First-principles data

cubic ScB3N4 (P-43m, no. 215), chemically ordered, P-42m | OFR2 (remark: doubtful: a label or description may not fit the structure that was computed) | imaginary refractive index (193 nm): 1.038
chalcopyrite MgSiAs2 (I-42d), -1.5% biaxial strain in the (100) plane | PBEsol | E_onset (α = 10 μm⁻¹): 2.167 eV | power reflection coefficient at 589 nm: 39.90 % | refractive index n (λ = 589 nm): 4.407 | imaginary refractive index (589 nm): 0.306 | refractive index n (λ = 193 nm): 1.290 | imaginary refractive index (193 nm): 2.523